{"compound": "SnSi2CGe2", "space_group": "Imm2", "system": "(010) surface, 5.8 Å film", "method": "GGA-PBEsol", "work function φ [eV]": 4.86}
{"compound": "AuCuSn₂(112̄0)", "space_group": "P3̄m1", "system": "8.5 Å slab", "method": "RPBE", "work function φ [eV]": 4.20}
{"compound": "Ni₂GeSi(1 0 0)", "space_group": "Pmn2₁", "system": "6.7 Å slab", "method": "GGA-PBEsol", "work function φ [eV]": 4.74}
{"compound": "K", "system": "(111)-oriented film, approx. thickness 12 Å, Na instead of the outermost K", "method": "GGA-PBE", "work function φ [eV]": 2.26}
{"compound": "TlGaSSe", "system": "Cd at the Tl position (Cd_Tl) in a sheet, with 25% cadmium", "method": "PBE+D3(BJ)", "remark": "doubtful", "work function φ [eV]": 5.49}
{"compound": "ZrTe5", "space_group": "Cmcm", "system": "sheet, 1 layer", "method": "r²SCAN+D3(BJ)", "remark": "doubtful", "work function φ [eV]": 4.42}
{"compound": "W2MoSi6", "space_group": "C222", "system": "(001) surface, 6.6 Å film", "method": "r²SCAN+rVV10", "work function φ [eV]": 4.26}
{"compound": "ZrSeTe", "space_group": "P3m1", "system": "sheet, 2 layers", "method": "optB88-vdW", "remark": "doubtful", "work function φ [eV]": 5.04}